Simulation summary

When an aluminum-on-platinum substitution in Y5Pt2Ag (space group Fmmm, #69) (1 of 8 replaced) is calculated with PBEsol, the D(E) averaged from about 0.4 eV below to about 0.4 eV above E_F is 1.063 states/eV per atom.
When a nickel-on-rhodium substitution in LiZrRhSn (space group F-43m, #216) (1 of 8 replaced) is calculated with r2SCAN, the a-axis lattice constant is 6.431 Å, the doped-site bond distance d_avg, averaged over the 8 nearest neighbours is 2.742 Å and the ΔV_atom/V_atom is -0.519 %.
We ran r2SCAN+D3(BJ)-ATM on a phosphorus-on-selenium substitution (site 1 of 6) in NbMo3Se6Te2 (space group P1, #1) (1 of 12 replaced) (remark: doubtful: the average over energy may be far from the value at the Fermi level itself, and can even change the other way) and found that its D(E) averaged from about 0.4 eV below to about 0.4 eV above E_F is 0.365 states/eV per atom.
We ran HSE06 on a tin-on-gallium substitution (site 2 of 2) in Rh4CuZnGa2 (space group P4/mmm, #123) (1 of 8 replaced) (remark: doubtful: it includes the strain energy of another functional's geometry) and found that its substitution energy E_sub is 0.1 eV.
When a mercury-on-zinc substitution in Cd3ZnO4 (space group Pmn2_1, #31) (1 of 4 replaced) is calculated with HSE06 (remark: doubtful: it includes the strain energy of another functional's geometry), the substitution energy E_sub is 2.9 eV.
When Ta substituting for Sc in ScPdNiGa (space group F-43m) (1 in 8) is calculated with r2SCAN, the D(E) averaged from about 0.4 eV below to about 0.4 eV above E_F is 0.565 states/eV per atom.
We ran HSE06 on CuNi5Se8 (space group F-43m, #216) and found that its D(E) averaged from about 0.4 eV below to about 0.4 eV above E_F is 0.458 states/eV per atom.
We ran r2SCAN on As substituting for Te in Ge7S2Se4Te (space group R3m) (1 in 4) and found that its a-axis lattice constant is 3.884 Å, its unit-cell parameter c is 74.83 Å, its doped-site bond distance d_avg, averaged over the 6 nearest neighbours is 2.832 Å and its ΔV_atom/V_atom is -1.095 %.
When Sc2CoSi2 (space group P4/mbm, #127) is calculated with PBEsol, the enthalpy of formation is -0.8 eV per atom.
We ran SevenNet-0 (machine-learned potential) on Ag2BiO3 (space group Pc, #7) and found that its incompressibility is 92 GPa.
When a tin-on-silicon substitution in C40 MoSi2 (1 of 18 replaced) is calculated with HSE06, the calculated widest DOS gap near the Fermi level E_F is 0.463 eV and the calculated HOMO-LUMO gap is 0.463 eV.
When the Y2Rh2Zn(1 0 0) surface (space group C2/c, #15) (14.3 Å thick) is calculated with PBEsol, the workfunction is 3.4 eV.